DFT results

gaseous CHF2CHF⁻ (singlet, in loosely held pieces, anion of: 1,2,2-trifluoroethyl radical) was studied in ωB97X-D3(BJ), where its zero point energy (ZPE) equals 0.980 eV, its lowest vibrational frequency in the harmonic approximation equals 92 cm⁻¹ and its ω_max (harmonic) equals 3204 cm⁻¹.
Within ωB97X-D3(BJ), gaseous PH(SiH3)⁺ (singlet, rearranged, cation of: hydrido(silyl)phosphorus) is found to have a zero point energy (ZPE) of 0.920 eV, a lowest vibrational frequency in the harmonic approximation of 345 cm⁻¹ and an ω_max (harmonic) of 2496 cm⁻¹.
gaseous VBr4⁻ (triplet, anion of: vanadium tetrabromide) was studied in ωB97X-D3(BJ), where its zero point energy (ZPE) equals 0.097 eV, its lowest vibrational frequency in the harmonic approximation equals 55 cm⁻¹ and its ω_max (harmonic) equals 338 cm⁻¹.
gaseous BMe3(NMe3) (name: trimethyl(trimethylamine)boron) was studied in ωB97X-D3(BJ), where its zero point energy (ZPE) equals 6.585 eV.